Calculated properties

Compound	Space group	System	Method	Remark	¹⁸³W isotropic hyperfine coupling constant [MHz]
m-HfO2	-	tungsten interstitial, charge +3, spin 1/2, about C1 symmetry, nucleus: W with 7 O at 2.03 to 2.28 Å and 1 Hf at 2.52 Å, part of the defect and with the most spin	HSE06	transition-metal guests' couplings missed their lab check; much of the isotropic part may be the PAW potential's error; the PAW potential made test molecules' isotropic parts too large; the orbital term is left out, and may be large; the isotropic part lacks core polarization; in a test radical the isotropic part was over 25% off the all-electron value	-33.2
GaN	-	tungsten interstitial, charge +3, spin 1/2, about Cs symmetry, nucleus: W with 5 N at 1.97 to 2.49 Å and 1 Ga at 2.40 Å, part of the defect and with the most spin	PBEsol on HSE06 geometries	transition-metal guests' couplings missed their lab check; much of the isotropic part may be the PAW potential's error; the PAW potential made test molecules' isotropic parts too large; the orbital term is left out, and may be large; the isotropic part lacks core polarization	-90.1
4H-SiC	-	tungsten interstitial, 4H polytype, charge +1, spin 1/2, about C3v symmetry, nucleus: W with 6 C at 2.19 to 2.31 Å and 6 Si at 2.21 to 2.55 Å, part of the defect and with the most spin	PBEsol on HSE06 geometries	transition-metal guests' couplings missed their lab check; much of the isotropic part may be the PAW potential's error; the PAW potential made test molecules' isotropic parts too large; the orbital term is left out, and may be large; the isotropic part lacks core polarization	-56.8
InGaZnO4	P2/m	W on In's site next to a vacancy of Ga, Ga and Zn ordered in rows, charge +1, spin 1/2, on the In site with 6 O at a mean 2.19 Å, about C1 symmetry, nucleus: W with 7 O at 1.79 to 2.41 Å, part of the defect, 4.52 Å from the atom with the most spin	DD-PBE0 on HSE06 geometries	transition-metal guests' couplings missed their lab check; not fully relaxed; the PAW potential made test molecules' isotropic parts too large; the isotropic part lacks core polarization	-0.08
diamond cubic Si	Fd-3m	W on Si's site, charge 0, spin 1, about Td symmetry, nucleus: W with 4 Si at 2.44 to 2.45 Å, part of the defect and with the most spin	DD-PBE0 on HSE06 geometries	transition-metal guests' couplings missed their lab check; much of the isotropic part may be the PAW potential's error; the PAW potential made test molecules' isotropic parts too large; the orbital term is left out, and may be large; the isotropic part lacks core polarization	-45.6